Calculated properties

Formula & System & Method & Result \\
\hline
Sb in place of one Ru atom 0.8 Å below the stepped Ru(10-15) surface & - & rev-vdW-DF2 & height of Sb above the clean surface's top atoms -0.17 Å; displacement of Sb from the lattice site 0.66 Å; distance from Sb to the nearest Ru 2.75 Å; Bader charge of Sb 0.25 e; largest displacement of a host atom 0.07 Å \\
Sb substituting for one Si atom in the outermost atomic layer of Si-terminated Mo3Si(110) & - & rev-vdW-DF2 & height of Sb above the clean surface's top atoms 0.47 Å; displacement of Sb from the lattice site 0.48 Å; distance from Sb to the nearest Mo 2.83 Å; Bader charge of Sb -0.35 e; largest displacement of a host atom 0.11 Å \\
Sb in place of one Mo atom in the top plane of the Mo(110) surface & - & rev-vdW-DF2 & height of Sb above the clean surface's top atoms 0.54 Å; displacement of Sb from the lattice site 0.54 Å; distance from Sb to the nearest Mo 2.86 Å; Bader charge of Sb -0.41 e; largest displacement of a host atom 0.10 Å \\
δ-Ni2Si(100) slab in which one Si atom 0.6 Å below the Ni-terminated surface is replaced by Sb & indexed with b < a < c, Sb off-site after relaxation & rev-vdW-DF2 & height of Sb above the clean surface's top atoms 0.49 Å; displacement of Sb from the lattice site 1.10 Å; distance from Sb to the nearest Ni 2.46 Å; Bader charge of Sb 0.18 e; largest displacement of a host atom 0.24 Å \\
one Sb atom filling a monovacancy 1.2 Å beneath the Rh(110) surface & - & rev-vdW-DF2 & height of Sb above the clean surface's top atoms -0.94 Å; displacement of Sb from the lattice site 0.26 Å; distance from Sb to the nearest Rh 2.64 Å; Bader charge of Sb 0.71 e; largest displacement of a host atom 0.14 Å \\
Sb substituting for one Al atom at a depth of 4.1 Å in Al/Co-terminated CoAl(110) & - & rev-vdW-DF2 & height of Sb above the clean surface's top atoms -4.08 Å; displacement of Sb from the lattice site 0.04 Å; distance from Sb to the nearest Co 2.48 Å; distance from Sb to the nearest Al 2.90 Å; Bader charge of Sb 0.04 e; largest displacement of a host atom 0.11 Å \\